{"compound": "substitutional Ge at the Nb site 3.3 Å below the Si-terminated NbSi2(10-12) surface", "method": "rev-vdW-DF2", "remark": "this method missed its lab check on pure metals; metastable, as a structure with a displaced host atom lies lower", "Ge_Nb defect formation energy with chemical potentials from solid Ge and solid Nb [eV]": 3.90, "ΔE_seg (this site minus the equivalent site at 4.1 Å depth) [eV]": -0.38}
{"compound": "gas-phase reaction Ge(SiH3)4 → Ge(SiH3)3 + SiH3", "method": "a collision-limit estimate on ωB97M-V//PBE0-D3(BJ)", "remark": "not checked against measurements", "log10 of the upper-bound first-order rate constant (s⁻¹) in the high-pressure limit at 200 °C": -12.8, "log10 of the upper-bound first-order rate constant (s⁻¹) in the high-pressure limit at 300 °C": -7.2, "log10 of the upper-bound first-order rate constant (s⁻¹) in the high-pressure limit at 400 °C": -3.3}